First-principles data

formula & space group & case & theory & remark & result \\
\hline
HfO$_{2}$:Mn (Pca2₁, 9.38% cation-site substitution, 4.69% of O sites vacant for charge balance) & - & stress-free, one quasi-random Hf29Mn3O61 cell, single domain, axis 1 the long one and 3 along the polarization as counted from fluorite & DFT (PBEsol) & not checked against measurements; the polar phase is strongly distorted & elastic constant C11 306 GPa; elastic constant C22 367 GPa; elastic constant C33 382 GPa; elastic constant C23 123 GPa; elastic constant C13 96 GPa; elastic constant C12 117 GPa \\
monoclinic HfO2 & P21/c & S on O's site next to interstitial H, charge +1, at a 3-fold site of O, C1 symmetry, local vibrational mode: the highest of 2, mainly a stretch of O-H & PBEsol at r2SCAN's lattice & - & harmonic wavenumber 3329 cm-1 \\
hexagonal lanthanum sesquioxide & - & Zn substitutional on La (ZnLa), net spin 0 μB at charge -1 and 1 μB at charge -2 & DD-r2SCAN & one charge is never the lowest (negative U) & mass-weighted displacement ΔQ between the charge states (-1/-2) 6.47 amu^½ Å; largest displacement of an atom between the charge states (-1/-2) 0.69 Å \\
atomic bromine adsorbed on the silicon-terminated (111) surface of C54-phase TiSi$_{2}$ precovered with 18.4 silicon atoms per square nanometer & - & 1.36 nm² cell & rev-vdW-DF2 & this method missed its lab check on clean surfaces; the surface itself rearranges; the layer rearranges into a lower form than its reference; an adsorbed state may be short-lived; the layer is metastable & adsorption energy (negative if bound) -3.55 eV; change in adsorption energy from the clean surface (positive if weaker) -0.69 eV \\
H-terminated Si(001)-(2×1) under −1.5% biaxial strain & - & reaction PH3(g) + H* → PH2* + H2(g) (exchange with a surface group; the two bonds swap partners) at a surface Si atom, 2.29 nm² cell & RPBE//r2SCAN+rVV10 & not checked against measurements & activation barrier (from the adsorbed state) 2.09 eV; transition-state energy (relative to the separated reactants) 2.31 eV; reverse barrier (from the adsorbed products) 2.36 eV; overall barrier (largest rise from any state to a later one, desorption included) 2.31 eV \\
[RhCl(CO)$_{2}$]2/Si$_{2}$H$_{6}$ thermal ALD process for RhSi on Si-terminated RhSi(011) (MnP type, b < a < c setting) & - & doses: 10 Pa for 2 s then 100 Pa for 10 s, with 5 s purges & a mean-field microkinetic model on rev-vdW-DF2 (worse than guessing on published processes) & this model missed its lab check; growth from the precursor alone may be false; the model has no sink for the precursor's carbon, so any that stays limits growth; some by-products' volatility is assumed; saturation is unsure, as dense layers rebuild the surface; self-limited growth; the amount may depend on the film's assumed reach & net Rh growth per cycle (300 °C) 26 atoms/nm²; net Si growth per cycle (300 °C) 35 atoms/nm² \\
the third transition state in the aqueous cleavage of the Si-O bond of Si(OSiH3)F2-OSiH3 (a cluster model of SiO2) by F⁻ with NH4⁺ & - & 3 further explicit waters, etchant at 1 mol/L, its parts already together, associative path; at this point: 3 H transfers & ωB97M-V/SMD//B3LYP-D4 & - & Si-O Wiberg bond order (bond to the leaving group) 0.52; intrinsic atomic orbital charge on the central Si 1.91 e; intrinsic atomic orbital charge on the leaving O -1.01 e \\
HF$_{2}$⁻-mediated Si–N bond scission in the SiBN model cluster Si(OH)$_{3}$-NHBH$_{2}$ in water & - & 3 further explicit waters, etchant at 1 mol/L, associative path & LC-ωPBE-D3(BJ)/SMD//B3LYP-D4 & this method missed its lab check; the change with temperature is unreliable; ωB97M-V's Si-N barriers are far below those from measured etch rates & log10 of the Eyring rate per bond in s⁻¹ (80 °C, 1 mol/L of etchant) 0.3 \\
vapor-phase SiH$_{2}$Cl$_{2}$ addition to MoO$_{2}$Br$_{2}$ producing MoO(SiH$_{2}$ClO)Br$_{2}$Cl & - & - & r2SCAN-D4//ωB97X-D3(BJ) & not checked against measurements & reaction enthalpy at 298 K -24.1 kJ/mol \\
a-WO$_{3}$ with 4.1 OH/nm² (W native oxide model) & - & reaction RuCpEt(CO)2 → Ru(C5H5)(CO)2* + Et* (RuCpEt(CO)2 = dicarbonyl(cyclopentadienyl)(ethyl)ruthenium), 1.46 nm² cell, gas at 10 Pa & transition-state theory on HSE06-D3(BJ)//r2SCAN+rVV10 & r2SCAN+rVV10 missed its lab check on sticking probabilities; from a constrained structure, not a true saddle; one patch of a glass that a learned potential made; the product can fall back, so it assumes a further step that takes 1 s; with estimated vibrations & log10 of the net rate per site in s⁻¹, ignoring competing reactions (150 °C) -14.0; log10 of the net rate per site in s⁻¹, ignoring competing reactions (250 °C) -14.0; log10 of the net rate per site in s⁻¹, ignoring competing reactions (350 °C) -14.0; log10 of the net rate per site in s⁻¹, ignoring competing reactions (450 °C) -14.0 \\
wurtzite Al$_{0.75}$Sc$_{0.25}$N with carbon and oxygen impurities occupying 4.17% and 4.17% of the anion sublattice, respectively & - & stress-free, one quasi-random Al36Sc12C2N44O2 cell & DFT-LDA & the same calculation in r2SCAN+rVV10 missed its lab check & optical permittivity perpendicular to c 5.20; optical permittivity along c 5.66 \\
isolated neutral Fe–Se atom pair & - & lowest electronic state found, head-on collision, by centre-of-mass energy & scalar-relativistic ωB97M-V & not checked against measurements & distance of closest approach (at 1 eV) 1.683 Å; distance of closest approach (at 3 eV) 1.611 Å; distance of closest approach (at 10 eV) 1.463 Å; distance of closest approach (at 30 eV) 1.257 Å; distance of closest approach (at 100 eV) 1.006 Å; distance of closest approach (at 300 eV) 0.788 Å \\
monoclinic HfO2(001) between Ti3AlC(001) electrodes & - & Ti atom (bonded to 1 C at 2.10 Å, 1 O at 2.54 Å, 3 Al at 2.82 to 2.91 Å and 1 Hf at 3.27 Å; in the electrode's outer plane) in a stack & r2SCAN ΔSCF & atoms' shifts narrowly missed their lab check; one small model of the interface; the stack's own moments are left out & core-level Ti 2p3/2 binding energy (from the Fermi level, calibrated to one measured line) 454.40 eV; core-level Ti 2p binding-energy shift (relative to the mean line inside the electrode) 0.22 eV \\
dissociative ionization of gaseous LaS by electron impact to give La + S⁺ + 2 e⁻ & - & - & CCSD(T)//ωB97X-D3(BJ) & not checked against measurements; includes a large, rough spin-orbit shift; spin-contaminated; an atom's spin-orbit lowering may be too small & thermochemical threshold energy at 0 K 15.95 eV \\
the reaction NbF5* + H* → NbF4* + HF* on Si-terminated NbSi2(10-12) & - & - & optB88-vdW//rev-vdW-DF2 & the same calculation in rev-vdW-DF2 missed its lab check; the saddle is only one stage's, and another may be higher; the barrier may be too low, as DFT didn't follow the whole path; DFT didn't follow the whole path & activation barrier from the separately adsorbed reactants 1.87 eV \\
gas-phase dissociative ionization e⁻ + SiMe2Ph → SiMe2 + Ph⁺ + 2 e⁻ & - & - & PBE0-D3(BJ)//ωB97X-D3(BJ) & not checked against measurements & thermochemical threshold energy at 0 K 11.57 eV \\
Pd$_{2}$Si (dipalladium silicide) & P$\bar{6}$2m & freestanding 1.12-nm-thick (10$\bar{1}$0)-oriented thin film, 14 atomic layers, both faces Pd-terminated and cut 0.34 Å above the next Si layer, 300 K, current along [1-210] & RPBE on rescaled r2SCAN geometries & not checked against measurements & ballistic conductance per width (Fermi level shifted by -0.2 eV) 5.37 G₀/nm; ballistic conductance per width (Fermi level shifted by -0.1 eV) 4.16 G₀/nm; ballistic conductance per width (Fermi level shifted by +0.1 eV) 5.35 G₀/nm; ballistic conductance per width (Fermi level shifted by +0.2 eV) 5.54 G₀/nm \\
a 3-atom Pd cluster on graphene & - & unreacted with the surface & DFT (PBEsol) & the same calculation in r2SCAN+rVV10 missed its lab check & energy of the heaped or upright form less the flat-lying form 0.27 eV \\
antipolar Pbca phase of Hf$_{0.5}$Zr$_{0.5}$O$_{2}$ with Mg substituted on 9.38% of the cation sites and 4.69% of the O sites vacant for charge compensation & - & stress-free, one quasi-random Zr15Hf14Mg3O61 cell & HSE06 on r2SCAN+rVV10 geometries & not checked against measurements & highest filled level relative to the polar Pca21 phase's (aligned at the anions) -0.08 eV; lowest empty level relative to the polar Pca21 phase's (aligned at the anions) -0.09 eV \\
gas-phase dissociation VCl3(NMe2)⁻ → VCl2(NMe2)⁻ + Cl & - & - & ωB97M-V//ωB97X-D3(BJ) & not checked against measurements & dissociation energy at 0 K 4.40 eV \\
Ge-H oxidation of the Ge model cluster Ge(GeH$_{3}$)F$_{2}$-H by HO$_{2}$⁻(aq) & - & 3 further explicit waters, etchant at 1 mol/L, an alternative to the lowest path found, multistep oxidation & ωB97M-V/C-PCM//B3LYP-D4 & this method missed its lab check; probably too high, as this functional overestimates saddles with a long O-O bond; ωB97M-V's barriers for Ge and SiGe are far above those from measured etch rates & Gibbs energy barrier at 25 °C (largest rise from the reactants or any minimum reached first) 146.3 kJ/mol \\
reaction cyclo[CH(SiI3)CHCHCHCH]* → cyclo[CH(SiI2)CHCHCHCH]* + I* on Si-terminated TiSi(210) (axes b < c < a) & - & - & rev-vdW-DF2 & not checked against measurements & reaction energy (each species adsorbed separately) -1.33 eV \\
Si_3≡Si• near SiO$_{2}$ on Si$_{0.75}$Ge$_{0.25}$(001) strained to the Si lattice & - & 0.8 Å into the Si0.75Ge0.25 from interface 2, total charge +1, reaction: Si-H + H on an anion → bare Si + H2 & HSE06 hybrid DFT & one path at one site in one model; the H2 is bound to the site; the reactants have a lower arrangement; this method missed its lab check & energy of the initial state relative to the neutral dangling bond alone, H2 in the gas and a hole at the valence edge of Si0.75Ge0.25 0.33 eV \\
V_O in an Mo(110)/m-HfO$_{2}$(010)/Mo(110) stack with 5.6 extra O atoms per nm² & - & 4.4 Å from the electrode's outer plane at interface 1, in the monoclinic HfO2, at a site bonded to 4 Hf, 9.4×10¹³ per cm² & LAK & one site in one model; not checked against measurements & formation energy at the electrode's Fermi level (against O2 molecules) 6.52 eV; scavenging energy to move this site's O into the electrode (negative if favourable) (between the electrode's inner atoms) 5.86 eV; energy to move this site's O to the nearer interface (negative if favourable) 2.71 eV \\